DFT results

Ti3VMoC5 in Cm
functional: HSE06
calculated band gap: 0.00 eV

CSe2 in Pa-3, #205
functional: GLLB-SC
calculated band gap: 3.63 eV

Al5Ga2P4As3 in R3m, #160, +1% equibiaxial strain in (10-10)
functional: HSE06
calculated band gap: 1.81 eV

triclinic WCuO4, -1.2% equibiaxial strain in (001)
functional: MS-PBEl
calculated band gap: 0.00 eV
experiment: unstrained WCuO4 (P-1): band gap = 2.3 eV

InLuSr2Te4 in Imma, #74, ordering with C2/m symmetry, 62% of pairs unlike
functional: HSE06
calculated band gap: 0.00 eV

CoPd2CuSn4 in P3m1
functional: AM05
calculated band gap: 0.00 eV

HgSn2PbSe4 in Imma, #74, ordering with Imma symmetry, 46% of pairs unlike
functional: TM
calculated band gap: 0.00 eV

MnCoAl2 in P4/mmm
functional: rVV10
calculated band gap: 0.00 eV

Mo2C in Pbcn, +1% biaxial strain in the (100) plane
functional: HSE06
calculated band gap: 0.00 eV
experiment: unstrained Mo2C (alpha-Mo2C, orthorhombic, Pbcn): band gap = 0 eV (a metal, no gap)

Zn3Cd2MgS6 in P3m1, #156, +2% equibiaxial strain in (11-20)
functional: SCAN0
calculated band gap: 3.26 eV

HfSnK2Se4 in P2/m, #10, ordering with P2/m symmetry, 46% of pairs unlike
functional: HSE06
calculated band gap: 0.55 eV

TaW3Se8 in P-6m2, #187
functional: LDA
calculated band gap: 0.00 eV

HNiOF in R3m, spins parallel
functional: HSE06
calculated band gap: 5.24 eV

AlPt2Lu in Fm-3m, #225, same cell size and shape as ScPt2Al
functional: r2SCAN
calculated band gap: 0.00 eV

GaIn2As3 in C2/m, #12, under 3 GPa
functional: HSE06
calculated band gap: 0.00 eV

RuRbO3 in R-3m, #166, same cell size and shape as KRuO3
functional: PBEsol
calculated band gap: 0.00 eV